Computed values

gallium arsenide [F-43m, No. 216], S-on-As substitution at the Ga-core perfect 60° dislocation, Burgers vector 1/2⟨110⟩, line along ⟨110⟩, glide plane (111), core structure: glide set, with a 5/7 ring and a single period, one defect per 16.0 Å of line
functional: HSE06 on r2SCAN geometries
remark: the same calculation in r2SCAN missed its lab check in Si; includes the potential of a charged line, which depends on the cell
segregation energy to the dislocation with E_F at VBM + 0.17 eV, sign chosen so that positive means attraction: 0.38 eV
segregation energy to the dislocation with E_F at VBM + 1.08 eV, sign chosen so that positive means attraction: 0.96 eV

silicon carbide [F-43m, No. 216], V_C at the C core of the Lomer edge dislocation, Burgers vector 1/2⟨110⟩, line along ⟨110⟩, glide plane (001), core structure: 5/7 ring, one defect per 12.3 Å of line
functional: r²SCAN
remark: this method missed its lab check in Si; the crystal between the cell's cores is strongly sheared
segregation energy to the dislocation with E_F at VBM + 0.34 eV, sign chosen so that positive means attraction: 1.40 eV
segregation energy to the dislocation with E_F at VBM + 1.66 eV, sign chosen so that positive means attraction: 2.25 eV

Cu [Fm-3m], In on Cu's site at the 1/2⟨110⟩ 60° dislocation, Burgers vector 1/2⟨110⟩, line along ⟨110⟩, glide plane (111), one defect per 7.6 Å of line
functional: RPBE on PBEsol geometries
remark: the same calculation in r2SCAN missed its lab check
dislocation binding energy E_b (E_b > 0 means attraction): 0.35 eV

silicon [Fd-3m, No. 227], Pt dopant on the Si lattice site at the positive (interstitial) Frank partial, Burgers vector 1/3⟨111⟩, line along ⟨110⟩, fault plane (111), core structure: 5/7 ring, with every atom fourfold, one defect per 15.4 Å of line
functional: HSE06 on r2SCAN geometries
remark: the same calculation in r2SCAN missed its lab check
segregation energy to the dislocation for charge state 0, sign chosen so that positive means attraction: 1.49 eV
segregation energy to the dislocation for charge state -1, sign chosen so that positive means attraction: 1.75 eV

molybdenum [Im-3m, No. 229], carbon interstitial at a 71° mixed dislocation with Burgers vector b = 1/2⟨111⟩, b = 1/2⟨111⟩, line direction ⟨111⟩, slip plane (110), defect spacing of 8.1 Å along the line
functional: RPBE on PBEsol geometries
remark: the same calculation in r2SCAN missed its lab check in other metals
dislocation binding energy E_b (E_b > 0 means attraction): 1.39 eV

Ru [P63/mmc], Cu on Ru's site at the basal ⟨a⟩ edge dislocation, Burgers vector 1/3⟨11-20⟩, line along ⟨1-100⟩, glide plane (0001), one defect per 9.3 Å of line
functional: RPBE on PBEsol geometries
remark: the same calculation in r2SCAN missed its lab check in other metals
dislocation binding energy E_b (E_b > 0 means attraction): 0.81 eV

gallium nitride [P63mc, No. 186], gallium vacancy at the mixed (a+c) threading dislocation, b = 1/3⟨11-23⟩, line direction [0001], slip plane (1-100), lowest-energy core found, one defect every 10.4 Å along the line
functional: HSE06 on r2SCAN geometries
remark: the same calculation in r2SCAN missed its lab check in Si; the core shifts or is rebuilt, so it depends on the defects' spacing; may not be converged with the cell's size; a neighbour fills the vacancy at the core or in the bulk
E_b to the dislocation (E_b > 0 attractive), E_F at midgap, q_core = +1, q_bulk = -1: 5.89 eV
segregation energy to the dislocation for charge state +1, sign chosen so that positive means attraction: 6.92 eV
segregation energy to the dislocation for charge state -1, sign chosen so that positive means attraction: 5.48 eV
segregation energy to the dislocation for charge state -3, sign chosen so that positive means attraction: 3.71 eV

W [Im-3m], Mn on W's site at the 1/2⟨111⟩ edge dislocation, Burgers vector 1/2⟨111⟩, line along ⟨112⟩, glide plane (110), one defect per 7.7 Å of line
functional: r2SCAN on PBEsol geometries
remark: this method missed its lab check; relaxed with another moment than this method's
dislocation binding energy E_b (E_b > 0 means attraction): 1.00 eV

germanium [Fd-3m, No. 227], interstitial germanium atom at a 30° Shockley partial dislocation, Burgers vector 1/6⟨112⟩, line along ⟨110⟩, glide plane (111), core structure: glide set, with its core atoms paired along the line, one defect per 16.1 Å of line
functional: dielectric-dependent r2SCAN hybrid on r2SCAN geometries
remark: the same calculation in r2SCAN missed its lab check in Si; an electronic state is unsure
segregation energy to the dislocation for charge state 0, sign chosen so that positive means attraction: 1.70 eV